cleavage of the Si–Si bond in the Si cluster model SiH(SiH3)2-SiH3 by aqueous F⁻, associative attack at 1 molar etchant, with 4 more water molecules included explicitly by r2SCAN-D4/SMD//B3LYP-D4 (remark: this method missed its lab check) → Gibbs energy of the reactant complex relative to the separated reactants (25 °C) 26.5 kJ/mol, Gibbs energy of the first transition state relative to the separated reactants (Si-F forms, 25 °C) 61.7 kJ/mol, Gibbs energy of the first intermediate relative to the separated reactants (adduct, 25 °C) 55.4 kJ/mol, Gibbs energy of the second intermediate relative to the separated reactants (with the bond broken and a new group on the center, 25 °C) 109.7 kJ/mol, Gibbs energy of the third intermediate relative to the separated reactants (with the bond broken and a new group on the center, 25 °C) 114.2 kJ/mol, Gibbs energy of the fourth transition state relative to the separated reactants (H transfer, 25 °C) 106.9 kJ/mol
the aqueous cleavage of the Si-O bond of SiF-O at a corner of the prism Si6O9, on the edge between its two triangles, whose other corners bear H (a cluster model of SiO2) by F⁻, 3 further explicit waters, etchant at 1 mol/L, associative path by r2SCAN-D4/SMD//B3LYP-D4 (remark: this method missed its lab check) → Gibbs energy of the reactant complex relative to the separated reactants (25 °C) 25.6 kJ/mol, Gibbs energy of the first transition state relative to the separated reactants (Si-F forms, 25 °C) 34.7 kJ/mol, Gibbs energy of the first intermediate relative to the separated reactants (adduct, 25 °C) -3.8 kJ/mol, Gibbs energy of the second transition state relative to the separated reactants (Si-O forms, 25 °C) 8.6 kJ/mol, Gibbs energy of the second intermediate relative to the separated reactants (adduct, 25 °C) 0.6 kJ/mol, Gibbs energy of the third transition state relative to the separated reactants (Si-O breaks and 3 H transfers, 25 °C) 35.7 kJ/mol
attack of HF(aq) that breaks the Si–N bond of Si(NH2)3-NH2 (a cluster representing silicon nitride), +1 explicit H2O, [etchant] = 1 M, associative route by PBE0-D3(BJ)/SMD//B3LYP-D4 (remark: this method missed its lab check) → Gibbs energy of the reactant complex relative to the separated reactants (25 °C) -5.8 kJ/mol, Gibbs energy of the first transition state relative to the separated reactants (Si-F forms, 25 °C) 17.2 kJ/mol, Gibbs energy of the first intermediate relative to the separated reactants (adduct, 25 °C) -48.8 kJ/mol, Gibbs energy of the second intermediate relative to the separated reactants (adduct, 25 °C) -48.5 kJ/mol, Gibbs energy of the second transition state relative to the separated reactants (Si-N breaks, 25 °C) -30.2 kJ/mol, Gibbs energy of the product complex relative to the separated reactants (25 °C) -89.0 kJ/mol
aqueous cleavage of the Ge-O bond of Ge(GeH3)(OH)2-OGeH3 (a cluster model of germanium's native oxide) by H2O2 (keeping its O-O bond), associative attack at 1 molar etchant, with 3 more water molecules included explicitly by ωB97M-V/SMD//B3LYP-D4 (remark: this method missed its lab check) → Gibbs energy of the reactant complex relative to the separated reactants (25 °C) 19.5 kJ/mol, Gibbs energy of the first intermediate relative to the separated reactants (adduct, 25 °C) 82.5 kJ/mol, Gibbs energy of the second intermediate relative to the separated reactants (adduct, 25 °C) 45.7 kJ/mol, Gibbs energy of the product complex relative to the separated reactants (25 °C) 32.3 kJ/mol